Formula & Space group & Functional & Remark & Energy relative to the composition-weighted average of KCuC2 and KCuSi2 in their P4/mmm forms [meV per atom] \\
\hline
K2Cu2Si3C & I4mm & rVV10 & doubtful: it includes the strain energy of another functional's geometry & 130.0 \\
KCuSiC & P4mm, tetragonal & RPA@r²SCAN & - & 206.7 \\